Computed values

formula	space group	system	observed	functional	remark	electron affinity [eV]
TlGaTe2	I4/mcm, #140	(101) surface, 7.9 Å film	-	PBEsol	-	3.9
As2Se3	C2/m, #12	two-dimensional structure, 3 layers	-	PBE+rVV10L	-	4.5
ScSbSeTe2	-	two-dimensional structure	-	HSE06	-	4.0
Rh2O3(II)-type In2O3	-	(010) surface, 8.4 Å film	In2O3 (Ia-3): electron affinity 4.5 eV	PBE	-	5.9
tetragonal PbWO4	-	(001) surface, 9.2 Å film	-	PBE	-	3.9
GaAlN2	P4/mmm	(110) surface, 4.1 Å film	-	PBE	-	3.2
SnSiO4	Cmmm, #65	(010) surface, 6.5 Å film	-	HSE06@PBE	-	5.7
YScN2	P4/mmm, #123	(110) surface, 11.7 Å film	-	PBE	-	3.1
BaBiO2Cl	Cmcm	(100) surface, 8.7 Å film	-	PBEsol+D3(BJ)	-	2.9
wurtzite CdS	-	(11-20) surface, 4.1 Å film	CdS (P63mc): electron affinity 4.5 eV	r²SCAN	-	3.7
Li2CaSiO4	I-42m, #121	(100) surface, 10.1 Å film	-	r²SCAN	doubtful: the cell may not be fully relaxed	2.7
MoSTe	R3m, #160	two-dimensional structure, 1 layer	-	LDA	doubtful	5.0
In2GaAlAs4	Cm, #8	(010) surface, 6.2 Å film	-	PBEsol	-	4.7
Bi2Te2Se	R-3m	sheet, 3 layers	-	PBE+D3(BJ)	-	4.6
orthorhombic PdS2	-	(010) surface, 5.6 Å film	-	PBE	-	4.8
BiSbSeTe2	-	sheet	-	PBE	-	4.5